Simulation summary

individual Zr atom on the (0001) surface of Ru by r2SCAN+rVV10 -> distance to the closest Ru atom at the energetically most favorable site 2.50 Å, vertical distance above the outermost atom of the clean surface, at the minimum-energy site 1.92 Å, Bader charge at the most stable site 1.22 e, magnitude of the adatom's Hirshfeld magnetic moment (spin only) at the lowest-energy site 0.00 μB